{"formula": "Al4 Hf1 Ir5 (110) surface", "sg": "P4/mmm, No. 123", "case": "8.4 Å thick layer", "xc": "PET-OMat-S (machine-learned potential)", "surface formation energy [J/m²]": 2.05}
{"formula": "Al1 Ba1 Cu2 (010) surface", "sg": "Pmmn, No. 59", "case": "6.9 Å thick layer", "xc": "DFT (r2SCAN)", "surface formation energy [J/m²]": 0.97}
{"formula": "SrV2O6", "sg": "C2/m", "case": "(010) surface, 3.6 Å film", "xc": "HISS+SOC", "remark": "doubtful: it includes the strain energy of another functional's geometry", "surface formation energy [J/m²]": 0.52}
{"formula": "Au3 Cu1 (100) surface", "sg": "I4/mmm, No. 139", "case": "7.9 Å thick layer", "xc": "DFT (r2SCAN)", "surface formation energy [J/m²]": 1.19}
{"formula": "SrLaAgSe3", "sg": "P21/m", "case": "(100) surface, 7.6 Å film", "xc": "DFT-PBEsol", "surface formation energy [J/m²]": 0.71}
{"formula": "Ag1 Pd1 Zn2 (110) surface", "sg": "P4/mmm, No. 123", "case": "8.0 Å thick layer", "xc": "vdW-DF2", "remark": "doubtful: it includes the strain energy of another functional's geometry", "surface formation energy [J/m²]": 0.79}
{"formula": "ordered NbW0.5Mo0.5 (110) surface", "sg": "Fm-3m, No. 225", "case": "6.8 Å thick layer", "xc": "DFT (r2SCAN)", "surface formation energy [J/m²]": 2.90}
{"formula": "Ga1 Ni1 Y1 (010) surface", "sg": "Pnma, No. 62", "case": "6.4 Å thick layer", "xc": "rev-vdW-DF2", "remark": "doubtful: it includes the strain energy of another functional's geometry", "surface formation energy [J/m²]": 1.61}
{"formula": "As1 Sc2 Te1 (11-20) surface", "sg": "P63/mmc, No. 194", "case": "3.9 Å thick layer", "xc": "HSE12", "remark": "doubtful: it includes the strain energy of another functional's geometry", "surface formation energy [J/m²]": 0.78}
{"formula": "Ge2 Ni3 (10-11) surface", "sg": "R-3m, No. 166", "case": "8.3 Å thick layer", "xc": "DFT-PBEsol", "surface formation energy [J/m²]": 1.58}
{"formula": "Ba5 Sr4 (100) surface", "sg": "I4/mmm, No. 139", "case": "21.5 Å thick layer", "xc": "GAM", "remark": "doubtful: it includes the strain energy of another functional's geometry", "surface formation energy [J/m²]": 0.42}
{"formula": "Al3 Co1 Ni1 Rh1 (11-20) surface", "sg": "P3m1, No. 156", "case": "4.1 Å thick layer", "xc": "hybrid DFT (HSE06)", "remark": "doubtful: it includes the strain energy of another functional's geometry", "surface formation energy [J/m²]": 2.00}
{"formula": "BaZn2AsSb", "sg": "P4/nmm", "case": "(100) surface, 9.7 Å film", "xc": "optB88-vdW", "remark": "doubtful: it includes the strain energy of another functional's geometry", "surface formation energy [J/m²]": 0.57}
{"formula": "Ga1 Ru4 Sc5 (101) surface", "sg": "P4/mmm, No. 123", "case": "9.4 Å thick layer", "xc": "MACE-MPA-0 (machine-learned potential)", "surface formation energy [J/m²]": 1.97}
{"formula": "Ag2 Cu1 Mg1 (100) surface", "sg": "I4/mmm, No. 139", "case": "8.0 Å thick layer", "xc": "HSE03", "remark": "doubtful: it includes the strain energy of another functional's geometry", "surface formation energy [J/m²]": 0.98}
{"formula": "Ba2 O5 Y2 (010) surface", "sg": "C2/m, No. 12", "case": "4.3 Å thick layer", "xc": "MACE-MPA-0+D3(BJ) (machine-learned potential)", "surface formation energy [J/m²]": 0.62}
{"formula": "L21 VNi2Ga (110) surface", "case": "6.1 Å thick layer", "xc": "PET-OMat-S (machine-learned potential)", "surface formation energy [J/m²]": 1.75}
{"formula": "Al2 Ga1 V5 (100) surface", "sg": "I4/mmm, No. 139", "case": "9.1 Å thick layer", "xc": "DFT (r2SCAN)", "surface formation energy [J/m²]": 2.13}
{"formula": "Cu2GeS3", "sg": "Fdd2", "case": "(010) surface, 5.6 Å film", "xc": "DFT-PBEsol", "surface formation energy [J/m²]": 0.46}
{"formula": "ordered Cd0.5Hg0.5O (11-20) surface", "sg": "R-3m, No. 166", "case": "5.2 Å thick layer", "xc": "hybrid DFT (HSE06)", "surface formation energy [J/m²]": 0.44}
{"formula": "LaScP", "sg": "I4/mmm", "case": "(100) surface, 4.2 Å film", "xc": "HISS+SOC", "remark": "doubtful: it includes the strain energy of another functional's geometry", "surface formation energy [J/m²]": 1.00}
{"formula": "Cu1 Ni1 O2 (100) surface", "sg": "C2/m, No. 12", "case": "9.7 Å thick layer", "xc": "DFT-PBEsol", "surface formation energy [J/m²]": 0.79}
{"formula": "Ag1 Br4 Cs5 (110) surface", "sg": "I4/mmm, No. 139", "case": "7.2 Å thick layer", "xc": "DFT-PBEsol", "surface formation energy [J/m²]": 0.08}
{"formula": "BaV2O6", "sg": "P21/c", "case": "(010) surface, 5.3 Å film", "xc": "DFT (r2SCAN)", "surface formation energy [J/m²]": 0.61}